Simulation summary

TaWMoSi6 in Cm; r2SCAN; lattice constant a: 8.556 angstrom; lattice parameter b: 3.217 angstrom; c: 9.722 angstrom
rhombohedral Pt$_{4}$Al$_{3}$Ge in R3, #146; PBEsol; electronic density of states near the Fermi level (within about 0.4 eV): 0.239 states/eV per atom